DFT results

GeSi3O8 [P312]; MACE-MPA-0+D3(BJ) (machine-learned potential); total-energy difference E − E(ordered P3): -0.288 meV/atom